Calculated properties

α-cristobalite SiO₂(101) with a single-silanol density of 4.9 nm⁻², band of the Si-O stretch of O bonded to Hf and Si (one mode per cell) at the reacting site after the step Hf-O-H* + Ti(OMe)4 → Hf-O-Ti(OMe)3* + MeOH (earlier: HfCl4 binds at O-H and loses Cl as HCl, then H2O replaces the grafted group's Cl with OH, releasing HCl (three times)), cell area 1.6 nm² / rev-vdW-DF2 (remark: the product may have lower forms) / average interatomic distance in the bonds that stretch 1.614 Å
gaseous ScCl2(SH), name: dichloro(sulfanyl)scandium / G0W0@ωB97X-D3(BJ)//ωB97X-D3(BJ) (remark: not checked against measurements) / EB of occupied level 7 (numbered from the HOMO, degenerate levels grouped) 14.2 eV / EB of occupied level 8 (numbered from the HOMO, degenerate levels grouped) 22.1 eV / EB of occupied level 9 (numbered from the HOMO, degenerate levels grouped) 24.4 eV
Y atom occupying an Pd site in amorphous Pd₈₀Si₂₀, unweighted average over sites / RPBE on r²SCAN geometries (remark: not checked against measurements; a learned potential made the glass; only 1 site gave a value; sites were chosen for an easy hop of the host's atom) / binding energy to a neighboring Pd vacancy (positive = attractive) 0.54 eV
monoclinic HfO₂, rhodium substituting for hafnium (Rh_Hf), spin-1/2 center with charge 0 and roughly C1 symmetry / DD-PBE0 on HSE06 geometries / integrated spin density summed over all Hf sites 0.01 electrons / integrated spin density summed over all O sites 0.25 electrons / integrated spin density summed over all Rh sites 0.74 electrons
h-BN [P63/mmc], Mg on B's site, at the measured lattice, charge 0, spin 1/2, about C1 symmetry, nucleus: N with 2 B at 1.39 to 1.41 Å and 1 Mg at 1.93 Å, 2.72 Å from the atom with the most spin / DFT-HSE06 / smallest-magnitude principal value of the ¹⁴N hyperfine tensor 15.8 MHz / ¹⁴N HFC principal value Aii (second largest in magnitude) 16.6 MHz / ¹⁴N hyperfine A-tensor eigenvalue with the largest absolute value 45.5 MHz / part of the ¹⁴N hyperfine constant a_iso due to core-electron spin polarization -9.44 MHz
MgZnO₂ [Pmc2₁], yttrium substituting for magnesium (Y_Mg), chemically ordered alloy / DD-RSH-CAM / nearest-neighbour distance dNN of Y (neighbour: O), charge +1 2.11 Å / Y displacement from the ideal lattice site, charge state +1 0.09 Å
rhombohedral MoS₂, gold interstitial (Auᵢ) / DD-RSH-CAM / nearest-neighbour distance dNN of Au (neighbour: S), charge +1 2.18 Å / nearest-neighbour distance dNN of Au (neighbour: S), charge 0 2.46 Å
Ruddlesden-Popper Sr₄Ti₃O₁₀ in which La occupies 1 of the Sr sites and Sc occupies 1 of the Ti sites in each 2-formula-unit cell, lowest-energy configuration found, zero stress, SG P1, ideal RP axes a ≤ b, single-domain, 0 K, strain held fixed / r²SCAN+rVV10 with PBEsol's Born charges and ε∞ (remark: this method missed its lab check; the Ruddlesden-Popper cell can't hold tilts that may lower it; the cell is polar, so this may be a frozen ferroelectric's response) / minimum eigenvalue of the total (electronic + ionic) dielectric tensor 30.2 / middle principal value of the diagonalised static permittivity tensor 105 / largest eigenvalue of the static dielectric tensor 136
a-InGaZnO (In:Ga:Zn = 10:1:1), O atom (bonded to 3 In and 1 Zn; 3.13 Å from the defect) at an O vacancy holding one H (charge +1; as H on metal; the missing O was bonded to 2 In and 1 Ga; nearest metals Ga at 2.0 Å, In at 2.3 Å, In at 2.7 Å, Zn at 3.7 Å and Ga at 3.8 Å) / HSE06 on r²SCAN geometries (remark: such values missed their lab check; a learned potential made the glass; the sign means little, as η is near 1) / C_Q (e²qQ/h) of ¹⁷O -2.88 MHz
bare molybdenum (110) substrate, band of the rock of CH3 bonded to Ga and Mo (the lower in wavenumber of 2 such; one mode per cell) at the reacting site after the step GaMe3 → GaMe2* + Me*, cell area 1.1 nm² / r²SCAN+rVV10 (remark: the product may have lower forms) / band composition (share of the assigned motion) 75 %
TaSi₂ [P6₂22], migration of the hydrogen interstitial, rate-limiting transition state for 3D diffusion, H with 3 Si and 1 Ta neighbors / DFT-r2SCAN / energy ħω of the lower of the two H modes transverse to the diffusion path (frozen lattice) 132 meV / ħω of H (stiffer of two modes perpendicular to the path, fixed host) 205 meV
a-InGaZnO (In:Ga:Zn = 4:1:1), In atom (bonded to 6 O; 3.27 Å from the defect) at interstitial H (charge -1; as H on metal; nearest metals Ga at 1.6 Å, In at 2.0 Å, In at 3.1 Å, In at 3.3 Å and In at 3.4 Å) / DFT-r2SCAN (remark: not checked against measurements; a learned potential made the glass; usually not the lowest form at this charge; includes a lasting rearrangement of the glass; without the cell's charged background, about 0.2 eV higher per unit of positive charge; with the core hole its sign may differ) / In 1s BE shift (initial state only) vs. mean In BE of the defect-free film -0.02 eV / change in the atom's initial-state In 1s binding energy on introducing the defect -0.32 eV
ZrN [Fm3̄m], migration of the oxygen interstitial, highest-lying saddle configuration for diffusion in 3D, oxygen neighboured by 4 Zr and 2 N, host nitrogen dislodged from lattice sites / DFT-r2SCAN (remark: rough, from a coarse k-mesh) / relaxation volume ΔV_rel 14.5 Å^3
oxidation reaction between H₂SO₅(aq) and the silicon-carbon bond of Si(OH)₂F-CH₃ (cluster representation of a low-permittivity organosilicate), stepwise oxidation mechanism, with 3 additional explicit waters, etchant as a preformed complex at 1 M / PBE0-D3(BJ)/SMD//B3LYP-D4 (remark: this method missed its lab check) / Gibbs free energy of association of the separated reactants into the reactant complex at 25 °C 9.2 kJ/mol / ΔG of the adduct intermediate with respect to the separate reactants at 25 °C 65.3 kJ/mol / free energy of the second transition state with respect to the isolated reactants, C–O bond making, Si–C bond breaking, O–O bond breaking and H transfer, 25 °C 125.6 kJ/mol / Gibbs energy ΔG of the post-reactive complex relative to the reactants at infinite separation (25 °C) -317.7 kJ/mol
cubic diamond (C), substitutional sulfur (S_C), charge +1, spin 1/2, about C3v symmetry, nucleus: C with 3 C at 1.52 to 1.53 Å and 1 S at 1.82 Å, 1.82 Å from the atom with the most spin / DFT-HSE06 / smallest-magnitude principal value of the ¹³C hyperfine tensor 170 MHz / intermediate-magnitude principal value of the ¹³C hyperfine tensor 170 MHz / largest-magnitude principal component of the carbon-13 HFC tensor 220 MHz / core spin-polarisation contribution to the ¹³C Fermi contact term -16.5 MHz
TiN [Fm3̄m], Ga dissolved, element-rich limits at μi = μi(pure element) or where a vacancy formation energy reaches zero, other compounds neglected / DFT-r2SCAN (remark: not checked against measurements) / equilibrium interstitial diffusion activation energy Q in the Ti-rich limit, measured from its lowest-energy site 8.48 eV / equilibrium interstitial diffusion activation energy Q in the N-rich limit, measured from its lowest-energy site 10.69 eV